{"compound": "bare Ru(0001) surface", "system": "(cyclopentadienyl)tris(dimethylamido)hafnium adsorbed on a full inhibitor layer of thiophene (bound by thiophene → C4H4S*; 2.5 per nm²), less one molecule per cell,, supercell area of 1.57 nm²", "method": "optB88-vdW//r2SCAN+rVV10", "remark": "not checked against measurements", "ΔE_ads for the molecularly adsorbed state (negative = stable) [eV]": -1.22}
{"compound": "amorphous SiO₂ with 4.1 OH/nm²", "system": "bis(ethylcyclopentadienyl)ruthenium adsorbed on a full inhibitor layer of trimethoxy(phenyl)silane (bound by SiPh(OMe)3 + H* → SiC8H11O2* + CH4O; 2.1 per nm²), supercell area of 1.45 nm²", "method": "rev-vdW-DF2//r2SCAN+rVV10", "remark": "not checked against measurements; one patch of a glass that a learned potential made; the slab has a lower form", "ΔE_ads for the molecularly adsorbed state (negative = stable) [eV]": -0.62}
{"compound": "bare Mo(110) surface", "system": "MoCl5 adsorbed on a full inhibitor layer of C6H6 (bound by C6H6 → C6H5* + ½ H2; 2.6 per nm²), supercell area of 1.54 nm²", "method": "r2SCAN+rVV10", "remark": "not checked against measurements; the adsorbed precursor is ionized, so this holds only at about one per cell", "ΔE_ads for the molecularly adsorbed state (negative = stable) [eV]": -1.92}
{"compound": "amorphous HfO₂ with no terminating surface groups", "system": "MoO2Cl2 adsorbed on a full inhibitor layer of (dimethylamino)trimethylsilane (bound by SiMe3(NMe2) → SiC3H9* + C2H6N*; 0.8 per nm²), supercell area of 1.19 nm²", "method": "HSE06-D3(BJ)//r2SCAN+rVV10", "remark": "not checked against measurements; includes a rearrangement of the surface; one patch of a glass that a learned potential made", "ΔE_ads for the molecularly adsorbed state (negative = stable) [eV]": -1.78}
{"compound": "amorphous Si₃N₄ with surface densities of 4.3 NH₂ and 4.3 NH per nm²", "system": "Hf(NO3)4 adsorbed on a full inhibitor layer of acetylacetone (enol) (bound by Hacac + NH2* → C5H7O2* + NH3; 3.4 per nm²), less one molecule per cell,, supercell area of 1.16 nm²", "method": "optB88-vdW//r2SCAN+rVV10", "remark": "not checked against measurements; one patch of a glass that a learned potential made; the slab has a lower form", "ΔE_ads for the molecularly adsorbed state (negative = stable) [eV]": -1.83}
{"compound": "amorphous Al₂O₃ with 7.2 OH/nm²", "system": "dicarbonyl(methylcyclopentadienyl)(nitrosyl)molybdenum adsorbed, supercell area of 1.11 nm²", "method": "r2SCAN+rVV10", "remark": "not checked against measurements; one patch of a glass that a learned potential made; the slab has a lower form", "ΔE_ads for the molecularly adsorbed state (negative = stable) [eV]": -1.10}
{"compound": "bare C54-TiSi2(001)", "system": "MoCl5 adsorbed on a full inhibitor layer of trimethoxy(propyl)silane (bound by Si(nPr)(OMe)3 → SiC5H13O2* + CH3O*; 1.3 per nm²), 1.57 nm² cell", "method": "optB88-vdW//r2SCAN+rVV10", "remark": "not checked against measurements; includes a rearrangement of the surface; the inhibitors move aside, over an unknown barrier; the slab has a lower form", "ΔE_ads for the molecularly adsorbed state (negative = stable) [eV]": -5.04}
{"compound": "a-MoO₃ with 4.1 OH/nm² (Mo native oxide model)", "system": "(dimethylamino)trimethylsilane adsorbed, supercell area of 1.46 nm²", "method": "optB88-vdW//r2SCAN+rVV10", "remark": "not checked against measurements; a lower, reacted state exists; an electron probably moves on adsorption; one patch of a glass that a learned potential made; the adsorbed molecule is an ion", "ΔE_ads for the molecularly adsorbed state (negative = stable) [eV]": -1.09}
{"compound": "bare Cu(111) surface", "system": "(cyclopentadienyl)tris(dimethylamido)hafnium adsorbed on a full inhibitor layer of pyrrole (bound by pyrrole → C4H4N* + ½ H2; 4.0 per nm²), supercell area of 1.48 nm²", "method": "optB88-vdW//r2SCAN+rVV10", "remark": "not checked against measurements", "ΔE_ads for the molecularly adsorbed state (negative = stable) [eV]": -1.13}
{"compound": "bare W(110)", "system": "trichloro(cyclopentadienyl)hafnium adsorbed on a full inhibitor layer of butanethiol (bound by BuSH → C4H9* + S* + ½ H2; 2.7 per nm²), 1.48 nm² cell", "method": "rev-vdW-DF2//r2SCAN+rVV10", "remark": "not checked against measurements", "ΔE_ads for the molecularly adsorbed state (negative = stable) [eV]": -0.68}
{"compound": "Cu₂O(100) with 5.6 bridging OH/nm² (model of native copper oxide)", "system": "trimethoxy(propyl)silane adsorbed, supercell area of 1.43 nm²", "method": "optB88-vdW//r2SCAN+rVV10", "remark": "not checked against measurements", "ΔE_ads for the molecularly adsorbed state (negative = stable) [eV]": -1.18}
{"compound": "clean (100) surface of TiN", "system": "(2,4-dimethylpentadienyl)(ethylcyclopentadienyl)ruthenium adsorbed on a full inhibitor layer of butanal (bound by butanal → C4H7O* + ½ H2; 5.6 per nm²), less one molecule per cell,, supercell area of 1.78 nm²", "method": "rev-vdW-DF2//r2SCAN+rVV10", "remark": "not checked against measurements", "ΔE_ads for the molecularly adsorbed state (negative = stable) [eV]": -0.58}